Simulation summary

A B_{i} (q = 0) center in gray As (32-atom cell, from the pure elements) was studied in r²SCAN+D3(BJ)-ATM (remark: doubtful: it relaxed to a cell whose proportions differ from the given one's by over 8%), where its energy of formation equals 2.55 eV.
Within PET-MAD-S 1.6 (machine-learned potential), a V_{Pd} (q = 0) center (site 1 of 2) in PdPt3Si2 (space group #38) (36-atom cell, from the pure elements) is found to have an energy of formation of 0.83 eV.
A neutral Se-on-S antisite in Zn4TeSe2S (space group P-42m) (32-atom cell, from the pure elements) was studied in DFT (PBEsol), where its energy of formation equals 0.19 eV.
Within DFT (PBE), a N_{i} (q = 0) center in Ga5Pd (space group #140) (24-atom cell, Pd-rich) (remark: doubtful: it includes the strain energy of another functional's geometry) is found to have an energy of formation of 1.11 eV.
A V_{N} (q = 0) center (site 2 of 3) in CMo3N3Ti (space group #156) (32-atom cell, from the pure elements) was studied in DFT (PBE) (remark: doubtful: it includes the strain energy of another functional's geometry), where its energy of formation equals 2.86 eV.
Within DFT (PBEsol), a V_{Si} (q = 0) center (site 3 of 3) in C3Ge2Si3Sn2 (space group #8) (30-atom cell, from the pure elements) (remark: doubtful) is found to have an energy of formation of 0.29 eV.
Within PET-MAD-S 1.6 (machine-learned potential), a V_{Nb} (q = 0) center (site 1 of 2) in Mo2N5Nb2Ti (space group #156) (40-atom cell, from the pure elements) is found to have an energy of formation of 2.46 eV.
Within DFT-LDA, a Hf_{Zr} (q = 0) center (site 2 of 2) in HfO8Zr3 (space group #38) (24-atom cell, from the pure elements) (remark: doubtful: it includes the strain energy of another functional's geometry) is found to have an energy of formation of -0.26 eV.
A Ti_{Nb} (q = 0) center in CNNbTi (space group #123) (32-atom cell, from the pure elements) was studied in AM05 (remark: doubtful: it includes the strain energy of another functional's geometry), where its energy of formation equals -1.01 eV.
A F_{i} (q = 0) center in Li3NaS2 (space group #227) (24-atom cell, from the pure elements) was studied in DFT-LDA, where its energy of formation equals -2.21 eV.
A V_{Ga} (q = 0) center in AsGaIn3Sb3 (space group #25) (32-atom cell, from the pure elements) was studied in DFT (PBEsol), where its energy of formation equals 2.21 eV.
Within MACE-MPA-0 (machine-learned potential), a H_{i} (q = 0) center in NbO5Ta (space group #8) (28-atom cell, from the pure elements) is found to have an energy of formation of -0.38 eV.
A Li_{i} (q = 0) center in NiP4Si3 (space group #42) (under +0.75% of biaxial strain in the (110) plane, 32-atom cell, from the pure elements) was studied in MACE-MPA-0 (machine-learned potential), where its energy of formation equals 0.50 eV.
A V_{Si} (q = 0) center (next to 4 Ir, 2 Si and 3 Ti) in IrSi2Ti (space group #26) (32-atom cell, from the pure elements) was studied in DFT (PBEsol), where its energy of formation equals 0.69 eV.
Within PW91, a neutral Ga-on-P antisite in GaP (space group R-3m) (under +0.75% of biaxial strain in the (0001) plane, 28-atom cell, P-rich) (remark: doubtful: it includes the strain energy of another functional's geometry) is found to have an energy of formation of 2.45 eV.
A V_{Ta} (q = 0) center in MoSSe3Ta (space group #156) (24-atom cell, from the pure elements) was studied in rev-vdW-DF2 (remark: doubtful: it includes the strain energy of another functional's geometry), where its energy of formation equals 3.44 eV.
A V_{Mo} (q = 0) center (site 2 of 2) in Mo3N4W (space group #164) (32-atom cell, from the pure elements) was studied in DFT (PBEsol), where its energy of formation equals 0.24 eV.
A V_{Ge} (q = 0) center (site 2 of 5) in Ge5N8Si (space group #6) (28-atom cell, from the pure elements) was studied in r2SCAN meta-GGA (remark: doubtful: it includes the strain energy of another functional's geometry), where its energy of formation equals 9.26 eV.
Within PET-OMAD-S (machine-learned potential), a neutral Nb vacancy in ScNbH2 (space group Pmmm) (32-atom cell, from the pure elements) is found to have an energy of formation of 2.07 eV.
Within MACE-MPA-0 (machine-learned potential), a neutral Te vacancy in GeTe (space group Cm) (under -1.6% of biaxial strain in the (10-10) plane, 32-atom cell, Ge-rich) is found to have an energy of formation of 1.73 eV.
An In_{Sb} (q = 0) center (site 3 of 4) in AlIn5Sb6 (space group #25) (24-atom cell, from the pure elements) was studied in r²SCAN+rVV10 (remark: doubtful: it includes the strain energy of another functional's geometry), where its energy of formation equals 1.51 eV.
Within SevenNet-l3i5 (machine-learned potential), a Zr_{i} (q = 0) center in HfO8TiZr2 (space group #82) (24-atom cell, from the pure elements) is found to have an energy of formation of 1.82 eV.
Within r²SCAN+D3(BJ), an Al_{In} (q = 0) center (site 1 of 2) in Al2GaIn2N5 (space group #160) (30-atom cell, from the pure elements) (remark: doubtful: it includes the strain energy of another functional's geometry) is found to have an energy of formation of -3.43 eV.
A neutral O interstitial in Al2NP (space group R3m) (under -1.5% of biaxial strain in the (0001) plane (on the ordered crystal's own axes), 28-atom cell, from the pure elements) was studied in DFT (PBEsol), where its energy of formation equals -2.17 eV.
Within rVV10, a V_{Te} (q = 0) center (next to 2 Bi and 1 Sb) in a sheet of BiSbSeTe2 (20-atom cell, from the pure elements) (remark: doubtful: it includes the strain energy of another functional's geometry) is found to have an energy of formation of 1.15 eV.
Within vdW-DF2, a C_{i} (q = 0) center in C5Si4Sn (space group #160) (30-atom cell, from the pure elements) (remark: doubtful: it includes the strain energy of another functional's geometry) is found to have an energy of formation of 5.80 eV.
Within r2SCAN meta-GGA, a V_{Te} (q = 0) center (site 4 of 4) in Hg3SeTe4Zn2 (space group #8) (30-atom cell, from the pure elements) is found to have an energy of formation of 1.58 eV.
Within DFT (PBE), a neutral As vacancy (site 3 of 3) in a sheet of Si2AsP (36-atom cell, from the pure elements) is found to have an energy of formation of 2.67 eV.
Within PET-OMat-S+D3(BJ) (machine-learned potential), a neutral Li interstitial in chalcopyrite CuGaTe2 (space group I-42d) (32-atom cell, from the pure elements) is found to have an energy of formation of -0.62 eV.
A Hf_{Ti} (q = 0) center (site 2 of 2) in HfO8Ti2Zr (space group #25) (24-atom cell, from the pure elements) was studied in SevenNet-l3i5 (machine-learned potential), where its energy of formation equals -1.50 eV.
A neutral Br interstitial in BeBr2 (space group Ibam) (30-atom cell, Be-rich) was studied in PBE+D3(BJ), where its energy of formation equals 2.95 eV.
A S_{Ge} (q = 0) center in GeS2 (space group #122) (24-atom cell, Ge-rich) was studied in RPBE (remark: doubtful: it includes the strain energy of another functional's geometry), where its energy of formation equals 3.87 eV.